HSE run on Ga3NbTi4 in I4/mcm, (101) slab, t_film = 9.0 Å finished: electronic density of states near the Fermi level (within about 0.2 eV) = 0.484 states/eV per atom, spin polarization P close to the Fermi level = -1.53 %, maximum atom-resolved spin moment = 1.350 Bohr magnetons
GGA-PBEsol run on Rh2Ta in Cmmm, (100) slab, t_film = 5.8 Å finished: electronic density of states near the Fermi level (within about 0.2 eV) = 0.678 states/eV per atom
mBEEF run on Co5Si in P4/mmm, (101) slab, t_film = 9.9 Å finished: electronic density of states near the Fermi level (within about 0.2 eV) = 0.723 states/eV per atom, spin polarization P close to the Fermi level = -49.02 %, maximum atom-resolved spin moment = 2.018 Bohr magnetons
vdW-DF3-opt1 run on Rh5HfY4 in P4/mmm, (110) slab, t_film = 9.4 Å finished: electronic density of states near the Fermi level (within about 0.2 eV) = 0.709 states/eV per atom
SOGGA run on Pt4RhV5 in P4/mmm, (101) slab, t_film = 10.6 Å finished: electronic density of states near the Fermi level (within about 0.2 eV) = 1.050 states/eV per atom
r2SCAN+SOC run on TiTaSi in P4/nmm finished: electronic density of states near the Fermi level (within about 0.2 eV) = 0.520 states/eV per atom
TASK run on Ir2La3Ca2 in C2/m, (110) slab, t_film = 11.2 Å finished: electronic density of states near the Fermi level (within about 0.2 eV) = 0.656 states/eV per atom
r²SCAN run on AlLa5Mg4 in P4/mmm, (110) slab, t_film = 10.9 Å finished: electronic density of states near the Fermi level (within about 0.2 eV) = 0.946 states/eV per atom
BEEF-vdW run on TaZr2SiC4 in P3m1, (11-20) slab, t_film = 8.5 Å finished: electronic density of states near the Fermi level (within about 0.2 eV) = 0.298 states/eV per atom
HSE run on Y4NbN5 in I4, (100) surface, 11.2 Å film finished: electronic density of states near the Fermi level (within about 0.2 eV) = 0.216 states/eV per atom
GGA-PBEsol run on AlZn4Sc5 in P4/mmm, (101) slab, t_film = 6.5 Å finished: electronic density of states near the Fermi level (within about 0.2 eV) = 1.086 states/eV per atom
r²SCAN run on HfMnSb2 in P-3m1, (10-10) slab, t_film = 3.4 Å finished: electronic density of states near the Fermi level (within about 0.2 eV) = 0.327 states/eV per atom, spin polarization P close to the Fermi level = 50.47 %, maximum atom-resolved spin moment = 3.847 Bohr magnetons
r2SCAN+rVV10 run on Al4NiLa2Ge2 in I4/mmm, (100) slab, t_film = 6.3 Å finished: electronic density of states near the Fermi level (within about 0.2 eV) = 0.393 states/eV per atom
HSE12+SOC run on ZrW2MoN2 in P4mm finished: electronic density of states near the Fermi level (within about 0.2 eV) = 0.211 states/eV per atom
HSE run on MoW4Nb5 in P4/mmm finished: electronic density of states near the Fermi level (within about 0.2 eV) = 0.614 states/eV per atom
GGA-PBEsol run on Ni2Zr2Sc in P4/mbm, (100) slab, t_film = 14.5 Å finished: electronic density of states near the Fermi level (within about 0.2 eV) = 0.955 states/eV per atom
r2SCAN+rVV10 run on Sn3Ni2RhSc3 in P-62m, (10-10) slab, t_film = 12.6 Å finished: electronic density of states near the Fermi level (within about 0.2 eV) = 0.563 states/eV per atom
OFR2 run on TaNbC2 in P4/nmm finished: electronic density of states near the Fermi level (within about 0.2 eV) = 0.338 states/eV per atom
DFT-LDA run on fluorite-type In2Au, (311) slab, t_film = 5.9 Å finished: electronic density of states near the Fermi level (within about 0.2 eV) = 0.567 states/eV per atom
DFT-LDA run on Cu2Pt3W in P4/mmm, (101) slab, t_film = 8.0 Å finished: electronic density of states near the Fermi level (within about 0.2 eV) = 0.680 states/eV per atom
r²SCAN run on GdCd3 in P63/mmc finished: electronic density of states near the Fermi level (within about 0.2 eV) = 0.521 states/eV per atom, spin polarization P close to the Fermi level = -12.01 %, maximum atom-resolved spin moment = 6.916 Bohr magnetons
optB88-vdW run on Al2AuPtCa in P4/nmm finished: electronic density of states near the Fermi level (within about 0.2 eV) = 0.511 states/eV per atom
GGA-PBEsol run on RuRh3 in I4/mmm, (100) surface, 7.5 Å film finished: electronic density of states near the Fermi level (within about 0.2 eV) = 1.685 states/eV per atom
vdW-DF3-opt2 run on PtMo4Ta5 in P4/mmm, (110) slab, t_film = 6.8 Å (remark: doubtful) finished: electronic density of states near the Fermi level (within about 0.2 eV) = 0.986 states/eV per atom